Calculated properties

We ran r2SCAN on Sc3CuSe [Cmcm] and found that its Vzz(Cu) is -4.21 ×10²¹ V/m², its Cu-site field-gradient asymmetry parameter is 0.26, its absolute value of the nuclear quadrupole coupling constant of copper is 22.4 MHz, its maximum copper nuclear quadrupole resonance (NQR) frequency is 11.3 MHz, its Vzz(Se) is 1.94 ×10²¹ V/m² and its Se-site field-gradient asymmetry parameter is 0.20. When triclinic ZnMg2Si2 [P-1] is calculated with r2SCAN, the Vzz(Zn) is 2.48 ×10²¹ V/m², the Zn-site field-gradient asymmetry parameter is 0.99, the absolute value of the nuclear quadrupole coupling constant of zinc is 7.32 MHz and the maximum zinc nuclear quadrupole resonance (NQR) frequency is 1.94 MHz. We ran r2SCAN on double perovskite Ba2ScNbO6 [Fm-3m] and found that its Vzz(Ba) is 0.00 ×10²¹ V/m², its Vzz(Sc) is 0.00 ×10²¹ V/m², its Vzz(Nb) is 0.00 ×10²¹ V/m², its Vzz(O) is 0.23 ×10²¹ V/m², its O-site field-gradient asymmetry parameter is 0.00 and its absolute value of the nuclear quadrupole coupling constant of oxygen is 0.140 MHz. We ran r2SCAN+rVV10 on C18H8O2S2 [P21/c] and found that its Vzz(O) is -16.7 ×10²¹ V/m², its O-site field-gradient asymmetry parameter is 0.09, its absolute value of the nuclear quadrupole coupling constant of oxygen is 10.3 MHz, its maximum oxygen nuclear quadrupole resonance (NQR) frequency is 3.10 MHz, its Vzz(S) is 13.9 ×10²¹ V/m² and its S-site field-gradient asymmetry parameter is 0.04. When orthorhombic perovskite CoLuO3 is calculated with r2SCAN+U, the Vzz(Lu) is -16.6 ×10²¹ V/m², the Lu-site field-gradient asymmetry parameter is 0.28, the absolute value of the nuclear quadrupole coupling constant of lutetium is 1397 MHz, the maximum lutetium nuclear quadrupole resonance (NQR) frequency is 297 MHz, the Vzz(Co) is 1.67 ×10²¹ V/m² and the Co-site field-gradient asymmetry parameter is 0.98. When Cs3NaIn2Br6 [C2/m] is calculated with r2SCAN+rVV10, the Vzz(Na) is 0.24 ×10²¹ V/m², the Na-site field-gradient asymmetry parameter is 0.57, the absolute value of the nuclear quadrupole coupling constant of sodium is 0.608 MHz, the maximum sodium nuclear quadrupole resonance (NQR) frequency is 0.320 MHz, the Vzz(In) is 1.68 ×10²¹ V/m² and the In-site field-gradient asymmetry parameter is 0.25. When tetragonal CsTlSe2H2 [I4/m] is calculated with r2SCAN+rVV10, the Vzz(Cs) is -2.49 ×10²¹ V/m², the Cs-site field-gradient asymmetry parameter is 0.00, the absolute value of the nuclear quadrupole coupling constant of cesium is 0.206 MHz, the maximum cesium nuclear quadrupole resonance (NQR) frequency is 0.044 MHz, the Vzz(Tl) is -1.75 ×10²¹ V/m² and the Tl-site field-gradient asymmetry parameter is 0.00. We ran r2SCAN+rVV10 on RbGdSiS4 [Pnma] and found that its Vzz(Rb) is 3.08 ×10²¹ V/m², its Rb-site field-gradient asymmetry parameter is 0.09, its absolute value of the nuclear quadrupole coupling constant of rubidium is 9.94 MHz, its maximum rubidium nuclear quadrupole resonance (NQR) frequency is 4.98 MHz, its Vzz(Gd) is 12.6 ×10²¹ V/m² and its Gd-site field-gradient asymmetry parameter is 0.89. When orthorhombic AuPdCaSr [Amm2] is calculated with r2SCAN, the Vzz(Sr) is -0.72 ×10²¹ V/m², the Sr-site field-gradient asymmetry parameter is 0.84, the absolute value of the nuclear quadrupole coupling constant of strontium is 5.31 MHz, the maximum strontium nuclear quadrupole resonance (NQR) frequency is 0.832 MHz, the Vzz(Ca) is -0.78 ×10²¹ V/m² and the Ca-site field-gradient asymmetry parameter is 0.53. When orthorhombic AgEuCeTe3 [Cmcm] is calculated with r2SCAN+rVV10, the Vzz(Ag) is 2.12 ×10²¹ V/m², the Ag-site field-gradient asymmetry parameter is 0.53, the Vzz(Eu) is -6.17 ×10²¹ V/m², the Eu-site field-gradient asymmetry parameter is 0.05, the absolute value of the nuclear quadrupole coupling constant of europium is 135 MHz and the maximum europium nuclear quadrupole resonance (NQR) frequency is 40.4 MHz. When orthorhombic Cu2NiY [Cmcm] is calculated with r2SCAN, the Vzz(Cu) is -0.94 ×10²¹ V/m², the Cu-site field-gradient asymmetry parameter is 0.53, the absolute value of the nuclear quadrupole coupling constant of copper is 5.02 MHz and the maximum copper nuclear quadrupole resonance (NQR) frequency is 2.63 MHz. We ran r2SCAN on MgSi2 [R-3m] and found that its Vzz(Mg) is -0.48 ×10²¹ V/m², its Mg-site field-gradient asymmetry parameter is 0.00, its absolute value of the nuclear quadrupole coupling constant of magnesium is 2.31 MHz, its maximum magnesium nuclear quadrupole resonance (NQR) frequency is 0.694 MHz, its Vzz(Si) is -0.92 ×10²¹ V/m² and its Si-site field-gradient asymmetry parameter is 0.00. When Ba2Pt4AgIn3 [P-4m2] is calculated with r2SCAN, the Vzz(Ba) is -0.93 ×10²¹ V/m², the Ba-site field-gradient asymmetry parameter is 0.40, the absolute value of the nuclear quadrupole coupling constant of barium is 5.30 MHz, the maximum barium nuclear quadrupole resonance (NQR) frequency is 2.72 MHz, the Vzz(Ag) is 3.11 ×10²¹ V/m² and the Ag-site field-gradient asymmetry parameter is 0.00. We ran r2SCAN on tetragonal InAuAgTi [I-4m2] and found that its Vzz(In) is 4.03 ×10²¹ V/m², its In-site field-gradient asymmetry parameter is 0.00, its absolute value of the nuclear quadrupole coupling constant of indium is 75.3 MHz and its maximum indium nuclear quadrupole resonance (NQR) frequency is 12.5 MHz. When Nb4NiSi [I422] is calculated with r2SCAN, the Vzz(Nb) is 5.26 ×10²¹ V/m², the Nb-site field-gradient asymmetry parameter is 0.65, the absolute value of the nuclear quadrupole coupling constant of niobium is 40.7 MHz, the maximum niobium nuclear quadrupole resonance (NQR) frequency is 6.54 MHz, the Vzz(Ni) is 1.20 ×10²¹ V/m² and the Ni-site field-gradient asymmetry parameter is 0.00. When Y3Sc [Pmm2] is calculated with r2SCAN, the Vzz(Sc) is 0.08 ×10²¹ V/m², the Sc-site field-gradient asymmetry parameter is 0.15, the absolute value of the nuclear quadrupole coupling constant of scandium is 0.418 MHz and the maximum scandium nuclear quadrupole resonance (NQR) frequency is 0.089 MHz.